Computed values

- WMoSe4 in Pmmn, no. 59, +1% biaxial strain in the (010) plane, other dimensions held: PBE+D3(BJ) hole mass (harmonic mean over directions) 0.850 m_e, energy relative to the unstrained cell 2.631 meV/atom, mean in-plane stress, positive in tension 2.218 GPa
- ZrSi2O6 in C222, no. 21, +1% uniaxial strain along [100]: DFT-PBE (remark: doubtful) hole mass (harmonic mean over directions) 2.422 m_e
- BeZn2SSe2 in P3m1, no. 156: DFT-r2SCAN hole mass (harmonic mean over directions) 0.359 m_e
- BiSbSeTe2, isolated sheet: rSCAN hole mass (harmonic mean over directions) 0.314 m_e